Calculated properties

a free-standing (112) film of 8 cation layers cut from tetragonal (P42/nmc) HfO2, indexed on a 3.6 × 3.6 × 5.2 Å cell, with 1 × (O replaced by 2 F) on each face per 36 Å² cell / r2SCAN+rVV10 (remark: not checked against measurements; it may have no barrier to the lower form; only metastable) / surface energy γ (mean of both faces, relative to the crystal and free HF and H2O at 0 K): 0.54 J m-2 / formation energy relative to bulk monoclinic P21/c and gas-phase HF and H2O at 0 K: 281.6 meV per cation / substitution energy per O replaced with 2 F, relative to the clean slab, with HF as reactant and H2O as by-product (negative if exothermic): -3.507 eV / ΔE above the lowest-energy configuration found for the same film: 60 meV per cation / magnitude of the vacuum-level step across the film: 0.02 eV / ionisation energy change ΔIE from the bare film (bulk band-edge reference, two-face average): 2.86 eV